gas-phase reaction Al(N(CH3)2)2(MeCp) → Al(N(CH3)2)(MeCp) + N(CH3)2 by CCSD(T)//PBE0-D3(BJ) (remark: not checked against measurements) → reaction enthalpy ΔrH at T = 298 K 356.6 kJ/mol
F_i in a-In-Zn-O (In:Zn = 1:2), fluoride site at q = -1, bond lengths F–In 2.21 and 2.26 Å, F–Zn 2.28 Å, EF at the CBM, relative to ½F2 by DD-PBE0 (remark: a learned potential made the glass; not checked against measurements; one site in one model) → energy required to form the defect in charge state -1 -3.09 eV
Al2SiO5 in the amorphous state, reaction Al-O + H2O → Al-OH + H-O of one molecule with one Al-O bond, single representative site, r(Al–O) = 1.87 Å, 5 O on the attacked Al, 4 Al on the leaving O, angles to the bond 84°/123°/138° by transition-state theory on r2SCAN+rVV10 (remark: not checked against measurements; a learned potential made the glass; other bonds change too; may be several orders of magnitude too high; the search is unsure in glasses with a metal; the highest of 2 saddles; includes the molecule's move from another atom, where it may react more easily; no tunnelling or back reaction) → log10(k/s⁻¹) at 25 °C, with the molecule already next to the bond -23.0
wurtzite ZnO with 58.3% Mg on the cation sublattice, unstressed, disorder represented by a single Mg28Zn20O48 quasirandom cell by HSE06 (remark: this method missed its lab check) → calculated electronic band gap (counting any defect levels) 3.88 eV
bare anatase TiO2(101) surface, ligand transfer O* + SF4 → O-SF3* + F*, which hands F to a top Ti atom (originally bonded to 5 O), in-plane supercell area: 1.55 nm2 by r2SCAN+rVV10 → ZPE(product) − ZPE(separated reactants) 0.01 eV
bare (0001) surface of α-Al2O3, C atom (bonded to 3 H and N; one of 2 alike) of intact adsorbed HNMe2, adsorbed at an areal density of 0.73/nm² by PBEsol ΔSCF on r2SCAN+rVV10 geometries → C 1s binding energy (referenced to the vacuum level of the adsorbate-free surface, calibrated to one measured line) 291.67 eV
asymmetric 25° grain boundary in hexagonal close-packed ruthenium with boundary planes (-2 2 0 5)/(-1 1 0 1) by LAK + Landauer transport (remark: the same calculation in r2SCAN missed its lab check) → resistance–area product (RA) 0.639 fΩ m², mean electron reflection probability for incidence from the (-2 2 0 5) grain 53.6 %, mean electron reflection probability for incidence from the (-1 1 0 1) grain 50.3 %, area-normalised Landauer conductance, G/A 0.8126 ×10¹⁵ S/m²
(111)-oriented polar orthorhombic Hf0.5Zr0.5O2 (space group Pca2_1) between short-circuited (0001)-oriented ruthenium electrodes, 6 cation planes thick, ordered alloy, hcp Ru strained to fit the film, abrupt single-domain model, polarization counted from cubic fluorite, with Al in place of all the outermost cations and 1/2 O removed for each outermost cation at its top interface, polarized away from the top interface by PBEsol on r2SCAN+rVV10 geometries (remark: not checked against measurements) → n-type Schottky barrier shift at the top interface with respect to the stoichiometric case 0.11 eV
adsorbed CH3C(C)CH3 on the Al-terminated γ-TiAl(110) surface by optB88-vdW//rev-vdW-DF2 (remark: the same calculation in rev-vdW-DF2 missed its lab check) → ΔE_form (ref. CH4(g) and H2(g)) 3.06 eV
C in place of one Si atom 4.2 Å below the Ru/Si-terminated CsCl-type RuSi(110) surface, C relaxes off the site by BEEF-vdW on rescaled rev-vdW-DF2 geometries (remark: the same calculation in rev-vdW-DF2 missed its lab check on pure metals) → substitutional defect formation energy (μ_C from gaseous CH4 minus 2 H2, μ_Si from bulk solid Si) 4.16 eV
polar orthorhombic (Pca21) ZrO2 with Ce on 6.25% of the cation sites, with the dopants filling adjacent cation planes in turn, normal to the polar phase's c axis, stress-free, Zr30Ce2O64 cell, uniform polarization reversal with oxygen crossing the cation planes, through Pbcm by GGA-PBEsol (remark: the same calculation in r2SCAN+rVV10 missed its lab check; real films switch at far lower fields) → ideal coercive field from the steepest point of the switching energy profile, forward 13.7 MV/cm, intrinsic coercive field from the maximum slope of the switching path, backward 13.7 MV/cm
Mo(110), with half a layer of O in threefold hollows (2×1), surface O atom (bonded to 3 Mo, and to Ru of the adsorbate; 0.1 Å above the adsorbate-free surface's top heavy atom) beside reacted (benzene)(1,3-cyclohexadiene)ruthenium (split into C6H8Ru (on Mo and O) and C6H6 (with no bond to the surface)), coverage 0.89 per nm² by r2SCAN on r2SCAN+rVV10 geometries (remark: other products may be lower) → ground-state partial charge on O from Bader analysis -1.09 e, O Bader charge (core-hole state, incl. hole charge) -0.76 e
Ca2Ni3Ge2 in Pmma, r2SCAN structure, axes b < c < a by LAK + Boltzmann transport with a constant relaxation time (remark: the same calculation in r2SCAN missed its lab check on Hall coefficients for a constant mean free path; so anisotropic that a polycrystal's value can lie far from the mean) → ordinary RH (B ∥ a, B → 0, 295 K) -1.53 ×10⁻¹⁰ m³/C, weak-field ordinary Hall coefficient at 295 K with the magnetic field along the b axis 3.53 ×10⁻¹⁰ m³/C, ordinary weak-field Hall coefficient at 295 K with the field along the c axis (negative for electron-like carriers) 3.98 ×10⁻¹⁰ m³/C, direction-averaged ordinary low-field Hall coefficient RH at 295 K (negative for electrons) 2.00 ×10⁻¹⁰ m³/C
free-standing 1T-HfS2 monolayer with Hf at the S site by HSE06 (remark: such values missed their lab check) → (+2/+1) charge transition level above the VBM 1.24 eV, (+2/+1) charge transition level below the CBM 0.94 eV, ε(+2/+1) − E_vac -5.81 eV, (+1/0) charge transition level above the VBM 1.65 eV, (+1/0) charge transition level below the CBM 0.53 eV, ε(+1/0) − E_vac -5.40 eV
rutile TiO2 supercell (8 formula units) with 1 Si substituting for Ti, commensurately strained (101) thin film on SnO2, film space group P1, in the ideal rutile frame by r2SCAN+rVV10 (remark: not checked against measurements) → a-axis length 4.762 Å, unit cell parameter b 4.747 Å, c 2.886 Å, V per formula unit 32.56 Å^3, maximum deviation of the cell angles from 90° 3.6 °
interstitial O in amorphous InGaZnO4, charge 0, as a peroxide ion, with O bonded to Ga at 1.98 Å, Zn at 2.23 Å, In at 2.25 Å, and O bonded to Ga at 1.97 Å, Zn at 2.43 Å by r²SCAN (remark: a learned potential made the glass) → oxygen–oxygen bond length 1.478 Å, highest harmonic LVM wavenumber of the defect in a rigid host 904 cm-1, average Bader charge of those O atoms -0.72 e